Computed values

We ran PBEsol on osmium replacing gold at the 60-degree (1/2)⟨110⟩ dislocation in Au (Fm-3m) (b = 1/2⟨110⟩, line direction ⟨110⟩, slip plane (111), defect spacing of 8.7 Å along the line) and found that its distance from Os to its nearest atom (in the bulk) is 2.84 Å and its Löwdin charge of Os (in the bulk) is -0.28 e.